gaseous MoCp(OH), name: (cyclopentadienyl)(hydroxo)molybdenum by ωB97M-V//ωB97X-D3(BJ) -> Mo 4d share of the extra electron's orbital in the relaxed anion 54 %, Mo 5s share of the extra electron's orbital in the relaxed anion 38 %, root-mean-square radius of the extra electron's orbital in the relaxed anion 1.9 Å
gaseous MoSF4, name: tetrafluorosulfidomolybdenum by ωB97M-V//ωB97X-D3(BJ) -> Mo 4d share of the extra electron's orbital in the relaxed anion 70 %, F 2p share of the extra electron's orbital in the relaxed anion 24 %, share of the extra electron's orbital in the relaxed anion that lies outside the free atoms' occupied shells 6 %, root-mean-square radius of the extra electron's orbital in the relaxed anion 1.3 Å